PBE force theorem run on tetragonal MnNbO4 (I41md), transition: Curie finished: Curie-Weiss temperature by the force theorem = -78 K; vs expt.: MnNbO4 (rutile, P42/mnm): Curie-Weiss temperature = -60 K (fit 78 to 295 K, magnetic susceptibility)